Computed values

HSE06 hybrid DFT gives a Mg6CuZn(100) slab (I4/mmm) (thickness t = 8.8 Å) (remark: doubtful) an electronic DOS in a window of about ±0.2 eV centered on the Fermi energy of 0.313 states/eV per atom.
r2SCAN meta-GGA gives a (110) film of PdCd (about 11 Å thick, with Ag for the outermost Cd) (remark: doubtful) an electronic DOS in a window of about ±0.2 eV centered on the Fermi energy of 0.299 states/eV per atom.
optPBE-vdW predicts that a (010) film of Y3FeAg (about 8 Å thick (on the ordered crystal's own axes), with Au for the outermost Ag) has an electronic DOS in a window of about ±0.2 eV centered on the Fermi energy of 1.084 states/eV per atom, a near-E_F spin polarization of -5.04 % and a highest spin magnetic moment among all atomic sites of 0.161 μB.
HSE06 hybrid DFT predicts that Heusler TiCo2Ge has an electronic DOS in a window of about ±0.2 eV centered on the Fermi energy of 0.122 states/eV per atom, a near-E_F spin polarization of 99.98 % and a highest spin magnetic moment among all atomic sites of 1.387 μB.